First-principles data

Task: estimate the rev-vdW-DF2 result for atomic H adsorbed on Ru(0001) precovered with 1.9 (MeCp) per nm² (1.59 nm² cell) (remark: this method missed its lab check on clean surfaces).
Answer: reaction energy of formation from gaseous H2 -0.67 eV

Task: estimate the r2SCAN+rVV10 result for the reaction PH3(g) → PH2* + H* (dissociative adsorption) at two neighbouring top atoms (bare Si and bare Si) on otherwise H-covered 4H-SiC(0001) (0.98 nm² cell).
Answer: zero-point vibrational energy (ZPVE) correction to the barrier height, measured from the adsorbed state -0.04 eV

Q: What does HSE06 on r2SCAN geometries give for an O vacancy holding one H (charge 0; as H on metal; the missing O was bonded to 1 In, 1 Ga and 1 Zn; nearest metals In at 1.5 Å, Ga at 1.8 Å, Zn at 2.2 Å, Zn at 3.4 Å and Zn at 3.5 Å) in InGaZnO4 in a low-density amorphous state at 5.24 g/cm³ (remark: not checked against measurements; a learned potential made the glass; this form is never the stable one in HSE06)?
A: The rms EPR linewidth ΔB_rms (whole pattern, In, Ga and H hyperfine structure) is 102.7 mT, the standard deviation of the full EPR spectrum due to In, Ga and H hyperfine splittings excluding the largest-contributing nucleus is 59.3 mT and the participation ratio (PR) of the spin density as a fraction of a roughly 170-atom cell is 0.045.

Q: What does LDA give for wurtzite AlN with Sr on 8.33% of the cation sites and Hf on 8.33% of the cation sites (stress-free, one quasi-random Al40Sr4Hf4N48 cell, uniform polarization reversal through the layered hexagonal structure) (remark: the same calculation in r2SCAN+rVV10 missed its lab check; real films switch at far lower fields)?
A: The forward intrinsic coercive field (maximum-slope estimate from the switching path) is 31.1 MV/cm and the E_c,int from the path's maximum slope, backward direction is 25.1 MV/cm.

Q: What does rev-vdW-DF2 give for the band of the O-H stretch of OH bonded to Hf (one mode per cell) at the reacting site before the step O-H* + SiH3(NSi2H6) → O-SiH3* + disilazane on hydroxylated m-HfO2(-111) with 2.3 terminal and 2.3 bridging OH groups per nm² (A_cell = 1.3 nm²) (remark: not checked against measurements)?
A: The IR band intensity per simulation cell (electric field along the surface normal) is 12 km/mol.

Task: estimate the r2SCAN+rVV10 result for vacancy-compensated Ca-doped Pca2₁ HfO2, Ca on 6.25% of cation sites and vacancies on 3.12% of O sites ((111) thin film, +2% epitaxial strain, one Hf30Ca2O62 SQS supercell, lowest unconstrained path found for ferroelectric switching of 32 f.u.) (remark: not checked against measurements; the path passes a structure below both polar states).
Answer: energy barrier to polarisation reversal, ΔE_b 28.2 meV per formula unit

Task: estimate the PBEsol result for isolated Ti(ads) on biaxially strained Ir(111) (ε = −1.5%, compressive) (remark: not checked against measurements).
Answer: E_d (hopping, easiest direction) 0.388 eV

Q: What does HSE06 give for a defect pair of Ga on the Si site and S on the O site in α-quartz silica (charge +2, spin 1/2, about C1 symmetry, nucleus: S with 1 O at 1.58 Å and 1 Si at 2.35 Å, part of the defect and with the most spin)?
A: The N↑ − N↓ in the atom's Voronoi cell is 0.716 electrons, the N_s↑ − N_s↓ in the atom's PAW sphere is 0.019 electrons, the p-projected spin magnetization within the atom's PAW sphere is 0.463 electrons and the N_d↑ − N_d↓ in the atom's PAW sphere is 0.007 electrons.

Task: estimate the r2SCAN+rVV10 result for an individual nickel adatom on the surface of monolayer 1T-PtS2 (remark: this method missed its lab check on metal adatoms).
Answer: E_ad, free-atom reference (negative for exothermic adsorption) -2.923 eV

Task: estimate the RPBE//r2SCAN+rVV10 result for the etch step (*O)2(*SiCl)SiCl + Cl(g) → (*O)2SiCl2 + *SiCl• (Cl• breaking the Si-Si dimer bond; O inserted in two of its back bonds) on Si(100)-(2×1), with one Cl on each dimer atom (1.18 nm² cell) (remark: r2SCAN+rVV10 missed its lab check on barriers; a lower path may exist; semilocal DFT tends to lower or remove radicals' barriers; without the halogen atom's spin-orbit coupling).
Answer: energy of the TS referenced to the separated reactants 0.47 eV

Task: estimate the DD-r2SCAN result for a defect pair of Ge on a lattice site and Mg on a lattice site in C (carbon) in Fd-3m (spin magnetic moments of 0 and 1 μB in charge states 0 and -1, respectively) (remark: it has rearranged away from the named sites; such values missed their lab check).
Answer: emission FWHM at 0 K for hole capture in charge state -1 0.51 eV

Task: estimate the HSE06 on r2SCAN geometries result for a Ga atom (bonded to 4 O; 3.39 Å from the defect) at interstitial H (charge -1; as H on metal; nearest metals Ga at 1.7 Å, Zn at 1.7 Å, Ga at 3.0 Å, Ga at 3.1 Å and Ga at 3.2 Å) in amorphous gallium zinc oxide with an atomic Ga:Zn ratio of 5:1 (remark: such values missed their lab check; a learned potential made the glass; usually not the lowest form at this charge; includes a lasting rearrangement of the glass).
Answer: C_Q(⁷¹Ga) -22.5 MHz

Task: estimate the HSE06 on r2SCAN+rVV10 geometries result for the SWSe/SeWS bilayer of Janus WSSe in the AbA BcB configuration (biaxial strain ε = +2%, site order: bottom to top, uppercase = anion) (remark: not checked against measurements).
Answer: E_VBM(Γ) − E_vac (top side) -5.928 eV, fraction of the VBM state localized on layer 1 from the bottom 45 %, fraction of the VBM state localized on layer 2 from the bottom 55 %, conduction band minimum at K relative to the top vacuum level -4.408 eV, layer-resolved CBM weight (layer 1, numbered bottom to top) 100 % and layer-resolved CBM weight (layer 2, numbered bottom to top) 0.00 %

Task: estimate the HSE06 on r2SCAN geometries result for an O atom (bonded to 2 Ga and 1 Zn; to 2 Ga and 2 Zn without the defect; 2.90 Å from the defect) at an O vacancy (charge 0; the missing O was bonded to 3 Ga; nearest metals Ga at 1.6 Å, Ga at 1.7 Å, Zn at 3.4 Å, Zn at 3.4 Å and Ga at 3.5 Å) in amorphous gallium zinc oxide with an atomic Ga:Zn ratio of 2:1 (remark: such values missed their lab check; a learned potential made the glass; includes a lasting rearrangement of the glass).
Answer: ¹⁷O quadrupolar coupling constant C_Q 4.26 MHz

Q: What does HSE06 give for P on the O site in wurtzite zinc oxide (spin magnetic moments of 1 and 0 μB in charge states +4 and +3, respectively) (remark: it has rearranged away from the named sites; one charge is never the lowest (negative U); the same atoms are lower as another defect; an unsure charge correction)?
A: The charge-state transition level (4+/3+) referenced to the VBM is 0.84 eV and the charge-state transition level (4+/3+) under the CBM is 1.71 eV.

Task: estimate the r2SCAN result for a Ga atom (bonded to 4 O; to 5 O without the defect; 2.33 Å from the defect) at an O vacancy with two H 3.5 and 4.1 Å away (charge 0; as two H on metals; the missing O was bonded to 1 In and 2 Ga; the metals nearest to the vacant site are Ga at 2.0 Å, In at 2.0 Å, Ga at 2.3 Å, In at 3.0 Å and In at 3.5 Å) in amorphous indium gallium oxide with an atomic In:Ga ratio of 1:2 (remark: not checked against measurements; a learned potential made the glass; with the core hole its sign may differ).
Answer: initial-state chemical shift of the Ga 1s binding energy from its mean in the defect-free film 0.42 eV and initial-state gallium 1s core-electron binding energy minus that of the same atom without the defect 0.75 eV

Q: What does PBEsol on HSE06 geometries give for a defect pair of Sc on the Al site and a N vacancy in 2H-aluminum nitride (0 charge state, S = 1/2, symmetry close to Cs)?
A: The total spin population on the Al atoms is 0.44 electrons, the total spin population on the N atoms is 0.22 electrons and the total spin population on the Sc atoms is 0.34 electrons.

Task: estimate the rev-vdW-DF2 result for SiH2Cl2* → SiHCl2* + H* on Si-terminated PtSi(011) (b < a < c) with 5.1 F nm⁻² preadsorbed (lateral cell area: 1.58 nm²) (remark: not checked against measurements).
Answer: reaction energy with each species adsorbed separately -0.03 eV

Task: estimate the LDA on r2SCAN+rVV10 geometries result for a freestanding (001)-oriented ZrO2 thin film 6 cation layers thick, cut from the ferroelectric orthorhombic Pca2_1 phase (polar c axis, 1 × 2 in-plane cell, 2 OH⁻/H⁺ pairs (OH⁻ added to the positive face, H⁺ to the negative face), Nb_Zr and N_O co-doping at 1 and 1 per 53 Å² cell, dopants in the middle layers) (remark: not checked against measurements; sensitive to the arrangement of H; its sign can depend on which middle layer the dopants took).
Answer: doping-induced change in the vacuum level difference (positive polar surface minus negative polar surface) -0.01 eV

Task: estimate the TASK result for a V_O–N complex near the a-Al2O3/bixbyite In2O3(001) interface (located in bixbyite-type In2O3 at a distance of 2.4 Å from interface 1) (remark: one site in one model; shallow levels aren't counted; the passivant doesn't stay bonded at the defect; the defect moves or rebonds away from this site; includes a wider rearrangement of the stack; a more oxidized form may be more stable).
Answer: stable charge state with the Fermi level at the valence band maximum of bixbyite In2O3 5 e

Q: What does r2SCAN ΔSCF give for an In atom (with a share of the trapped electrons; neighbours O at 2.11, 2.13, 2.18, 2.42 and 2.43 Å; nearest metal Ga at 2.63 Å; 3.1 Å from the defect) at interstitial H (charge -1; as a hydroxyl; nearest metals Ga at 2.5 Å, Ga at 2.5 Å, Ga at 2.6 Å, Ga at 2.6 Å and Ga at 2.9 Å) in amorphous indium gallium oxide with an atomic In:Ga ratio of 1:5 (remark: not checked against measurements; a learned potential made the glass; metals trap two of the electrons, and in HSE06 such forms are almost never as stable as charge +1; includes a lasting rearrangement of the glass; without the cell's charged background, about 0.2 eV higher per unit of positive charge)?
A: The XPS chemical shift ΔE_b of the In 3d level relative to its mean in the defect-free film is -0.48 eV.

Task: estimate the PBEsol result for an uncharged 180° domain wall in an SnS-type monolayer of GeS (at +2% strain along the armchair axis with the other axis held, started between two rows, two walls per 6 cells) (remark: not checked against measurements; the wall may be at a saddle, and functionals differ widely).
Answer: domain-wall energy per unit length (negative when stripes are favoured) 77.30 meV/Å and maximum polar displacement between domain walls normalized to the single-domain value 0.95

Q: What does PW6B95-D3(BJ)//ωB97X-D3(BJ) give for the gas-phase protolysis MoO(CH3O)Cl3 + CH3OH → MoO(CH3O)2Cl2 + HCl (remark: the same calculation in ωB97M-V missed its lab check on transition metals' reaction enthalpies)?
A: The enthalpy of reaction at 298 K is -25.5 kJ/mol.

Q: What does r2SCAN+rVV10 give for the etch step *AlF + HF(g) → *AlF-F + H (on 1 O), where F is shared with Al (HF splitting its H-F bond; once the site has reacted with 1 HF) on Al2O3(1-102) (α phase, clean surface) (1.22 nm² slab model)?
A: The length of the new aluminum–fluorine bond in the reaction product is 1.76 Å.

Task: estimate the HSE06 result for Se on the O site in ordered PbZr0.5Ti0.5O3 in R3m (Wyckoff position 9b, coordinated by 1 Ti and 1 Zr at 2.05 Å on average, elemental reservoirs) (remark: a lower state may be missing; not checked against measurements).
Answer: midgap formation energy 4.17 eV, stable charge state q at midgap E_F 0.00 e and defect formation energy of the 0 charge state for E_F at the valence band edge 4.17 eV

Task: estimate the transition-state theory with Eckart tunneling on PW6B95-D3(BJ)//ωB97X-D3(BJ) result for the gas-phase abstraction Rh(EtCp)(cod) + H → Rh(cyclo[C(CH2CH2)CHCHCHCH])(cod) + H2 (cod: 1,5-cyclooctadiene) (remark: not checked against measurements).
Answer: log₁₀[k_∞(100 °C)/(cm³ molec⁻¹ s⁻¹)] -14.9, log₁₀[k_∞(200 °C)/(cm³ molec⁻¹ s⁻¹)] -14.1, log₁₀[k_∞(300 °C)/(cm³ molec⁻¹ s⁻¹)] -13.5 and log₁₀[k_∞(400 °C)/(cm³ molec⁻¹ s⁻¹)] -13.1

Task: estimate the rev-vdW-DF2 result for B* on Nb(110) (1.6 × 10¹⁴ B atoms/cm², lowest-energy position).
Answer: wavenumber ν̃ of the lowest of three localised boron vibrations in a static lattice 235 1/cm, B vibrational frequency (second highest of three modes, frozen lattice) 477 1/cm and highest of the three vibrational frequencies of B (host atoms fixed) 729 1/cm

Task: estimate the DD-PBE0 result for interstitial hydrogen in amorphous indium gallium tin oxide (In:Ga:Sn = 4:1:1) (n = 18 electron-trap sites, E_F = E_CBM) (remark: a learned potential made the glass; not checked against measurements).
Answer: proportion of sites with a stable charge of +1 100 %

Task: estimate the ωB97M-V/C-PCM//B3LYP-D4 with no outer waters and a literature proton hydration energy result for H⁺ release from aqueous [Ba(C6H5O2)(H2O)8]⁺ yielding dissolved [Ba(C6H4O2)(H2O)6] plus 2 H2O (ligand, in any protonation state: catecholate) (remark: the same calculation in ωB97M-V/SMD missed its lab check).
Answer: acid dissociation constant (pKa) at 25 °C 11.7

Task: estimate the LDA result for polar orthorhombic (Pca21) HfO2 with Gd on 12.5% of the cation sites and F on 6.25% of the anion sites (stress-free, one quasi-random Hf28Gd4O60F4 cell, uniform polarization reversal with oxygen crossing the cation planes, through Pbcm) (remark: the same calculation in r2SCAN+rVV10 missed its lab check; real films switch at far lower fields).
Answer: forward intrinsic coercive field (maximum-slope estimate from the switching path) 18.6 MV/cm and E_c,int from the path's maximum slope, backward direction 17.9 MV/cm

Q: What does r2SCAN+rVV10 give for a C atom (bonded to 2 H and C, and to Ge of the surface) of intact adsorbed C2H4 on buckled-dimer Si0.5Ge0.5(100)p(2×2) surface without adsorbates (coverage 0.82 × 10¹⁴ cm⁻²) (remark: one random arrangement of the alloy)?
A: The length of the C–H bond is 1.09 Å, the d(C–C) is 1.55 Å, the C–Ge bond length to the surface is 2.02 Å and the height relative to the topmost heavy atom of the surface before adsorption is 1.5 Å.

Q: What does optB86b-vdW on r2SCAN geometries give for Pd(i) migration in Ti3SiC2 (titanium silicon carbide) in P63/mmc (remark: not checked against measurements)?
A: The migration barrier within the (001) plane is 0.18 eV and the dissolution energy of Pd at the rate-limiting saddle point (reference: bulk palladium) is 0.80 eV.